[r2SCAN+U] BaFe₂TiO₆ (space group No. 12): net moment = 0.00 μB per atom
[r2SCAN meta-GGA] CaCu₃Co₂Ge₂O₁₂ (space group No. 201): energy of formation = -1.45 eV per atom
[r2SCAN meta-GGA] delafossite AgScO2 (space group R-3m), (01-12) surface: surface energy = 0.85 J/m²
[r2SCAN meta-GGA] K₃RuO₃ (space group No. 136): largest atomic moment = 1.55 μB, magnetisation = 0.00 T, lead of parallel spins over the best other order = -89 meV per magnetic atom
[r2SCAN meta-GGA] HfTi2C3 (space group Immm): net moment = 0.00 μB per atom
[r2SCAN meta-GGA] Cu₂TaAl (space group No. 8): volume = 13.7 Å³ per atom
[r2SCAN meta-GGA] Mn₃Al (space group No. 194), (112̄0) face: surface energy = 1.75 J/m²
[r2SCAN+U] PtAu₂CrO₆ (space group No. 66): theoretical band gap = 0.00 eV
[r2SCAN meta-GGA] La5Cu4GaAl15 (space group I4): energy above competing phases = -9 meV/atom
[r2SCAN+U] FrFe₂Cl₇ (space group No. 8): energy of formation = -1.31 eV per atom
[r2SCAN+U] Ni₂InGaO₅ (space group No. 2): theoretical band gap = 2.00 eV
[r2SCAN+rVV10] Ag3RuCl6 (space group P21/c): volume = 20.8 Å³ per atom
[r2SCAN+rVV10] HgReCl₆ (space group No. 163), (0001) face: ionization potential = 6.91 eV
[r2SCAN+rVV10] CrSn₃P₄ (space group No. 147) (remark: the magnetic order is undecided): largest atomic moment = 2.74 μB, magnetisation = 0.18 T, size of the spin polarisation at Fermi level = 1 %, lead of parallel spins over the best other order = -1 meV per magnetic atom
[r2SCAN meta-GGA] Rb₂TiIr₃O₁₂ (space group No. 166): theoretical band gap = 0.00 eV
[r2SCAN meta-GGA] Ta₉Ir₂Cu (space group No. 165), (101̄4) face: surface energy = 2.89 J/m²
[r2SCAN+rVV10] ZnGa₂SiS₆ (space group No. 30): density = 3.34 g/cm³, energy above competing phases = 26 meV/atom, cohesive energy = 3.93 eV/atom
[r2SCAN meta-GGA] TiMo₆Se₆S₂ (space group No. 148): shear modulus = 36 GPa, Young's modulus = 93 GPa
[r2SCAN meta-GGA] alpha-Na2PtO3 (space group C2/c), (13-3) surface: surface energy = 1.15 J/m²
[r2SCAN+rVV10] Al₂MoTe₄ (space group No. 2): theoretical band gap = 0.07 eV
[r2SCAN meta-GGA] NaZnBi (space group No. 129): volume = 25.9 Å³ per atom
[r2SCAN meta-GGA] YZrIrO6 (space group P2/c): volume = 11.9 Å³ per atom
[HSE06+D3] ZnSn₂Sb₂ (space group No. 5): theoretical band gap = 0.54 eV
[r2SCAN meta-GGA] Ga(CO₃)F (space group No. 14): net moment = 0.00 μB per atom